- In4As3P [Pmm2]: r²SCAN+rVV10 shear modulus 30 GPa, Young's modulus 77 GPa